| formula | space group | case | method | specific surface energy [J/m2] |
|---|---|---|---|---|
| rock-salt LaS | Fm-3m | (111) surface, ending in half a plane of La over S | r2SCAN+rVV10 | 1.6 |